First-principles data

PBEsol predicts that LiMgBN2 (space group I-4m2) has an atomic volume of 12.6 Å³ per atom.
PET-OMAD-S (machine-learned potential) predicts that ZrTiTa2Nb4Ge4 (space group I4mm) has a ΔHf of -0.48 eV atom⁻¹.